Simulation summary

bare Ru(0001) surface, surface Ru atom (bonded to 9 Ru, and to N of the adsorbate; 0.1 Å above the adsorbate-free surface's top heavy atom; one of 2 alike) beside intact adsorbed NH2, coverage 0.99 × 10¹⁴ cm⁻² by RPBE ΔSCF on r2SCAN+rVV10 geometries → binding energy of the Ru 3d5/2 photoemission line (zero at the Fermi level, calibrated using one measured line) 279.83 eV, Ru 3d5/2 binding energy shift relative to the substrate peak -0.16 eV